First-principles data

Calculations on a cubic K2IrBr6(111) slab (5.9 Å film) with HISS+SOC yield a near-Fermi-level density of states (DOS, window half-width ≈ 0.2 eV) of 0.559 states/eV per atom.
Calculations on a CdGe2O5(010) slab (No. 2) (9.9 Å film) with r2SCAN+D3(BJ)-ATM yield a surface formation energy of 1.54 J/m².
Calculations on SrRuAlO6 (P312) with MACE-MPA-0 (machine-learned potential) yield an elastic constant C44 of 25.92 GPa, a νH of 0.334, a longitudinal sound velocity vl (polycrystalline) of 5.489 km/s, an isotropic aggregate VS of 2.744 km/s and a θD from the mean sound velocity of 383.3 K.
Calculations on Re substituting for Si (site 3 of 3) in HP2-SiS2 (P21/c) (1 in 12) with r2SCAN+D3(BJ) yield a total spin magnetic moment of the cell of 1 Bohr magnetons and a maximum local spin moment of 0.529 Bohr magnetons.
Calculations on substitutional Al on the In site (AlIn) in In2Ga5Sb7 (indium gallium antimonide) (No. 1) (1 in 4) with PBEsol yield a theoretical occupied-unoccupied gap of 0.000 eV.
With PBEsol, we obtain for a neutral Ce vacancy in CeAgAs2 (P4/nmm) (32-atom cell) a mean outward relaxation of the nearest neighbours around the defect of -0.043 angstrom and a maximum displacement of a host atom from its unrelaxed position of 0.122 angstrom.
With r2SCAN+rVV10, we obtain for ordered NbSnTe0.5S2.5Se (No. 8) a calculated density of 4.950 g/cm³, an average nearest-neighbour interatomic distance of 2.515 angstrom, an a of 12.10 angstrom, a b lattice parameter of 7.246 angstrom, a unit cell dimension c of 8.947 angstrom and a conventional unit cell angle β of 132.0 degrees.
Calculations on substitutional Nb on the Zr site (NbZr) in Ti4Zr2C5 (titanium zirconium carbide) (No. 12) (1 in 6) with r2SCAN yield a near-Fermi-level density of states (DOS, window half-width ≈ 0.4 eV) of 0.455 states/eV per atom.
With r2SCAN, we obtain for a neutral Mo-site vacancy (VMo) (site 2 of 2) in Hf2Mo4CN5 (No. 5) (36-atom cell) a near-Fermi-level density of states (DOS, window half-width ≈ 0.4 eV) of 0.327 states/eV per atom.
With r2SCAN-L, we obtain for substitutional Tl on the Al site (TlAl) (11-fold site) in delta-Pd2Al3 (1 in 27) (remark: doubtful: it includes the strain energy of another functional's geometry) an energy of substitution of 1.69 eV.
Calculations on a neutral Ta-site vacancy (v_Ta) (site 3 of 3) in Ta3NbV2C3 (tantalum niobium vanadium carbide) (No. 8) (27-atom cell, from the pure elements) with PET-OMat-S (machine-learned potential) yield a defect formation enthalpy ΔHf of 4.32 eV.
Calculations on substitutional Sr on the K site (SrK) in CsK2ScP2O8 (No. 164) (1 in 4) with r2SCAN+D3(BJ)-ATM (remark: doubtful) yield a total spin magnetic moment of the cell of 0.440 Bohr magnetons and a maximum local spin moment of 0.441 Bohr magnetons.
Calculations on the (001) face of NiGe (nickel germanide) (No. 129) (4.8 Å film) with PET-OMat-S (machine-learned potential) yield a surface formation energy of 0.86 J/m².
Calculations on substitutional Sn on the In site (SnIn) in Ni6In2N (nickel indium nitride) (No. 225) (1 in 8) with r2SCAN yield an a of 7.535 angstrom, a mean dopant-site bond length (CN = 12) of 2.648 angstrom and a relative change in mean atomic volume of 0.134 %.
With HSE06, we obtain for a (010)-cut slab of intermetallic Au5Cu (about 8 Å thick ({11-20} on the underlying hexagonal axes), with Li for the outermost Au) a theoretical band gap Eg of 0.00 eV.
Calculations on a (110)-cut slab of intermetallic Y2RuCo (about 7 Å thick, with Fe for the outermost Co) with r2SCAN yield a magnetic moment per atom of 0.57 Bohr magnetons per atom.